DFT (LDA) gives the (100) surface plane of Y3GeC [Cmcm] (film 7.4 angstroms in thickness) (remark: doubtful: the cells may differ in a second way, such as a distortion that only some of them made, so their differences needn't come from the stated change) an electron work function of 2.89 eV.

PET-OMat-S (machine-learned potential) predicts that an Y-for-La substitution in La2Ni9Si [Cmmm] (1 out of 6) has an energy of substitution of -0.29 eV.

DFT-r2SCAN gives GaAl3AsSb3 [P3m1] an a-axis lattice constant of 4.274 angstrom, a lattice parameter c of 14.07 angstrom, a volumetric mass density of 4.408 g/cm^3, an avg. NN distance rNN of 2.592 angstrom and a shortest interatomic distance of 2.475 angstrom.

DFT (LDA) predicts that a W-for-Mo substitution (next to 6 Al and 8 Mo) in Mo4Al3 [I4/mmm] (1 out of 20) (remark: doubtful: it includes the strain energy of another functional's geometry) has an energy of substitution of 0.24 eV.

DFT-r2SCAN gives Si6GeSn5 [Cm] an a-axis lattice constant of 11.63 angstrom, a lattice constant b of 4.142 angstrom and a lattice parameter c of 13.93 angstrom.

DFT-PBEsol predicts that Pd12TeSeS2 [Imm2] has a heat of formation of -0.20 eV per atom.

optPBE-vdW predicts that the (11-20) surface plane of BiGaO3 [R-3] (film 10.3 angstroms in thickness) has an electron affinity of 3.43 eV.

HSEsol predicts that the (001) surface of ZnO [Pnma] (13.0 Å film) has an ionization energy of 6.25 eV. Measurements on ZnO (P63mc) find an ionisation energy of 7.92 eV.

DFT (LDA) gives a neutral In vacancy (site 2 of 4) in In4AlP2As3 [P1] (30-atom cell) (remark: doubtful: the moment doesn't fit the electron count, so bands are partly filled on this k-mesh) a total spin moment ms of the cell of 0.640 μ_B and a maximum local spin moment of 0.414 μ_B.

HSE03 gives the (110) surface plane of Ba2AuP [Fm-3m] (film 13.8 angstroms in thickness) an electron affinity of 2.32 eV.

DFT-r2SCAN gives a Cu-for-Zn substitution in MgCdZnSe3 [Cm] (1 out of 6) an a-axis lattice constant of 13.90 angstrom, a lattice constant b of 4.191 angstrom, a lattice parameter c of 5.841 angstrom, a mean distance between the dopant and its 4 nearest neighbours of 2.428 angstrom and a volume change per atom of -0.428 %.

SCAN gives K2C4N4IBr [C2/m] (remark: doubtful: it includes the strain energy of another functional's geometry) a ΔH_mix relative to KC2N2I (C2/m) and KC2N2Br (C2/m) of 0.800 meV per atom.

HISS predicts that A15 V3Ge has a near-Fermi-level density of states (DOS, window half-width ≈ 0.4 eV) of 0.767 states/eV per atom.

optB86b-vdW gives an Au-for-Ni substitution in BaNiO3 [P6_3mc] (1 out of 6) a total spin moment ms of the cell of 1 μ_B and a maximum local spin moment of 0.321 μ_B.

PET-OMat-S (machine-learned potential) predicts that PtAuAg2 [R-3m] (remark: without LO-TO splitting) has a highest optical phonon frequency at Γ of 169 1/cm.

DFT-PBEsol gives CsRbMgFeH6 [P3m1] a G_Hill of 12.96 GPa, a Young's modulus E in the Hill approximation of 32.44 GPa, a max. Γ phonon freq. (computed cell) of 1629 1/cm, a ΔH_mix relative to Rb2MgFeH6 (P-3m1) and Cs2MgFeH6 (P-3m1) of 1.748 meV per atom, a Poisson's ratio (Voigt–Reuss–Hill average) of 0.251 and a vL (polycrystal) of 3.442 km s⁻¹.

DFT-HSE06 predicts that a (0001) thin film of Hf2Se (roughly 12 angstroms thick) has an electron work function of 4.11 eV.

r2SCAN-L gives a Hg-for-Al substitution in Ta2AuAl [P4/mmm] (1 out of 8) (remark: doubtful: it includes the strain energy of another functional's geometry) an energy of substitution of 2.11 eV.

DFT-PBEsol gives an In-for-Ir substitution in FeIr3 [Pm-3m] (1 out of 24) (remark: doubtful) an energy of substitution of -0.20 eV.

r2SCAN-L predicts that HfZrWIr [F-43m] has a near-Fermi-level density of states (DOS, window half-width ≈ 0.4 eV) of 0.857 states/eV per atom.

r2SCAN+D3(BJ) predicts that a two-dimensional structure of CdI2 [P-3m1] (4 ML) has an energy of cleavage of 0.21 J m⁻².

DFT-r2SCAN predicts that BaCuCrS3 [P2_1/m] has a me* of 0.55 m_0.

DFT-PBEsol gives neutral interstitial H in YTl2GaI6 [R3] (calculated in a cell of 30 atoms) a total spin moment ms of the cell of 1 μ_B and a maximum local spin moment of 0.267 μ_B.

DFT (LDA) gives the (110) surface plane of CaY8 [I4/mmm] (film 7.5 angstroms in thickness) an electron work function of 2.21 eV.